Q: What does r²SCAN+rVV10 give for the ligand transfer F* + SiCl2(CH3)2 → Cl* + SiFCl(CH3)2, which hands Cl to a top Sn atom (originally bonded to 6 F) on SnF₄(001) slab (1.65 nm² surface cell)?
A: The TS Bader partial charge on the reacting Sn atom is 2.75 e, the TS Bader partial charge on the reacting F atom is -0.79 e, the TS Bader partial charge on the reacting Si atom is 2.91 e and the TS Bader partial charge on the reacting Cl atom is -0.54 e.